DFT results

Compound	Space group	Functional	Electron phonon coupling lambda (carriers by spin, minority)	Transport electron phonon coupling (carriers by spin, minority)
GdCo₂B₂	I4/mmm	GGA-PBEsol	0.20	0.21